Computed values

| Crystal | Symmetry | Case | Functional | Remark | Result |
|---|---|---|---|---|---|
| trigonal Ge3S4Tl2 | P-3m1 | orbitals: Ge S Tl | r2SCAN+rVV10 | - | Tl p contribution to the monolayer conduction band minimum 52 % |
| orthorhombic Bi2HfS5 | Pnma | - | r2SCAN+rVV10 | - | atomic volume 22 A^3/atom |
| Pd2RhTe3 | Pnma | (001) surface | r2SCAN meta-GGA | - | E_surf 0.5 J/m² |
| MgO2 | Pa-3 | (100) surface | r2SCAN+rVV10 | - | E_surf 1.2 J/m² |
| tetragonal ordered MgSn0.5Ge0.5As2 | I-42m | (1 0 2) slab | r2SCAN+rVV10 | - | E_surf 0.7 J/m² |
| tetragonal ordered Nb2Se0.5S0.5 | P4mm | - | r2SCAN+rVV10 | - | ΔH_f -0.7 eV per atom |
| monoclinic Cs2Cu2GeO6Ti | Cm | (0 0 1) slab | r2SCAN+rVV10 | a learned potential puts a cut that couldn't be used 0.14 J/m² lower | CBM depth below vacuum (semi-local functional) 2.15 eV; ionization energy (IE) calculated with a semilocal XC functional 4.53 eV |
| monoclinic CaO4SiSr | P2_1/c | (0 0 1) slab | r2SCAN meta-GGA | - | ionization potential (IP) 5.0 eV |
| PtCu7 | Fm-3m | - | r2SCAN meta-GGA | - | rigidity modulus 67 GPa; modulus of elasticity 178 GPa |
| rhombohedral Al2GeSe4 | R-3m | (0001) slab | r2SCAN+rVV10 | - | E_surf 0.1 J/m² |
| orthorhombic AsAu2Ge3In | Pmma | - | r2SCAN meta-GGA | with spin-orbit coupling | ΔE vs. competing phases 102 meV per atom |
| orthorhombic Ir4Ni8O32PdPt3 | Pmm2 | - | r2SCAN meta-GGA | - | bulk elastic modulus 181 GPa |
| Ba6Hf4Nb4O19 | I4/mmm | - | r2SCAN meta-GGA | - | atomic volume 15 A^3/atom |
| rhombohedral C6Ge2Nb7 | R-3m | - | r2SCAN meta-GGA | - | ΔH_f -0.5 eV per atom |
| monoclinic GaNaO6SbY | Pc | - | r2SCAN+rVV10 | - | density ρ 5.95 g/cm^3; ΔE vs. competing phases 46 meV per atom; cohesive energy per atom 5.27 eV per atom |
| orthorhombic BaO7SrTa2 | Immm | - | an optimally tuned hybrid (PBE-based, with a spin-orbit correction) | - | offset of the lowest direct gap above the band gap, calculated with the optimally tuned hybrid 0.42 eV |
| TaNbV25N27 | P-6m2 | - | r2SCAN meta-GGA | - | ΔH_f -1.3 eV per atom |
| NaMo3N4 | P-3m1 | - | r2SCAN meta-GGA | - | atomic volume 10 A^3/atom |
| orthorhombic As2Mg7Te14Zn10 | Fmm2 | - | r2SCAN meta-GGA | - | ion-clamped dielectric constant (r²SCAN) 7.00 |
| orthorhombic AgAu4Pt | Cmcm | (0 0 1) slab, slab: large | the study of adsorption in HSE06 (starting from r2SCAN+rVV10's structures) | - | E_ads of OH (HSE06) 1.37 eV; E_ads of OOH (HSE06) 4.97 eV; E_ads(OH) − E_ads(OOH) (HSE06) -3.59 eV |
| Hf2NSn MAX phase | - | - | r2SCAN meta-GGA | - | atomic volume 17 A^3/atom |
| rhombohedral ordered Ga0.5Al0.5Te | R3m | (11-20) slab | r2SCAN+rVV10 | - | E_surf 0.7 J/m² |
| triclinic Bi4LiS7 | P1 | (1 0 1) slab | r2SCAN+rVV10 | - | E_surf 0.4 J/m² |
| hexagonal CuOs15 | P-6m2 | spin-unpolarized | r2SCAN meta-GGA | - | ΔH_f 0.1 eV per atom |